First-principles data

## InP [F-43m], intrinsic stacking fault on (111), under 3% compressive strain along the plane's normal, counting the work against that constant stress
HSE06 on r2SCAN geometries results
step in an electron's potential energy across the fault (going towards the cation face): 0.045 eV

## InN [P63mc], inclusion of four cubically stacked layers on (0001), both faces together
HSE06 on r2SCAN geometries results
step in an electron's potential energy across the fault (going towards the cation face): -0.455 eV

## BN [F-43m], coherent (111) twin boundary, a rotation twin, under 2% tensile biaxial strain in the plane
PBEsol on r2SCAN geometries results
step in an electron's potential energy across the fault (going towards the cation face): 0.053 eV

## AlAs [F-43m], extrinsic stacking fault (ESF) on (111)
HSE06 on r2SCAN geometries results
step in an electron's potential energy across the fault (going towards the cation face): 0.052 eV

## CdS [P6_3mc], I1-type BSF on (0001), under 2% tensile biaxial strain in the plane
PBEsol on r2SCAN geometries results
step in an electron's potential energy across the fault (going towards the cation face): -0.056 eV

## GaSb [F-43m], intrinsic stacking fault on (111)
PBEsol on r2SCAN geometries results
step in an electron's potential energy across the fault (going towards the cation face): -0.019 eV

## ZnSe [F-43m], coherent (111) twin boundary, a rotation twin, under 2% compressive biaxial strain in the plane
PBEsol on r2SCAN geometries results
step in an electron's potential energy across the fault (going towards the cation face): -0.003 eV

## SiC [F-43m], intrinsic stacking fault (ISF) on (111), under 3% compressive strain along the plane's normal, counting the work against that constant stress
HSE06 on r2SCAN geometries results
step in an electron's potential energy across the fault (going towards the cation face): 0.342 eV

## InSb [F-43m], intrinsic stacking fault on (111), under 2% compressive biaxial strain in the plane
PBEsol on r2SCAN geometries results
step in an electron's potential energy across the fault (going towards the cation face): -0.013 eV

## BeO [P6_3mc], I1-type BSF on (0001), under 2% compressive biaxial strain in the plane
HSE06 on r2SCAN geometries results
step in an electron's potential energy across the fault (going towards the cation face): -0.099 eV

## ZnS [F-43m], intrinsic stacking fault (ISF) on (111), under 2% tensile biaxial strain in the plane
LDA on r2SCAN geometries results
step in an electron's potential energy across the fault (going towards the cation face): 0.032 eV

## GaP [F-43m], coherent (111) twin boundary, a rotation twin, under 2% compressive biaxial strain in the plane
LDA on r2SCAN geometries results
step in an electron's potential energy across the fault (going towards the cation face): -0.016 eV

## GaAs [P6_3mc], extrinsic stacking fault (ESF) on (0001)
LDA on r2SCAN geometries results
step in an electron's potential energy across the fault (going towards the cation face): 0.008 eV

## GaN [F-43m], four-layer ABAB-stacked (hexagonal) inclusion on (111), both faces together
HSE06 on r2SCAN geometries results
step in an electron's potential energy across the fault (going towards the cation face): 0.383 eV

## AlN [F-43m], four-layer ABAB-stacked (hexagonal) inclusion on (111), both faces together
PBEsol on r2SCAN geometries results
step in an electron's potential energy across the fault (going towards the cation face): 0.959 eV

## CdTe [F-43m], intrinsic stacking fault (ISF) on (111), under 2% tensile biaxial strain in the plane
HSE06 on r2SCAN geometries results
step in an electron's potential energy across the fault (going towards the cation face): 0.034 eV